Formula, Symmetry, System, Method, Calculated E_g [eV]
CuInSnTe4, I-4, -, GW (G0W0@HSE06), 1.4
Ba2PI, R3m, -, r²SCANh, 2.2
BaAg5, F-43m, -, HISS, 0.0
NiAg2Zn3, P4/mmm, -, WC, 0.0
Mg2Pd2Al, Immm, +1.5% uniaxial strain along [001], HSE06, 0.0
Al3P2As, P-4m2, pressurized to 4 GPa, r²SCAN, 1.7
SnSi3, R3m, +0.8% biaxial strain in the (0001) plane, MN15-L, 0.5
TiNiSi4, P4/mmm, +1.6% biaxial strain in the (100) plane, r²SCAN, 0.0
W3GeSi2, P4/mmm, -, LDA, 0.0
Zr3TiS8, R-3m, pressurized to 4 GPa, TASK, 0.6
B3PAsSb, P3m1, -, sX-LDA, 0.8
In2Al4P3As3, P3m1, lattice fixed to that of Ga2Al4P3As3, HSE06, 2.0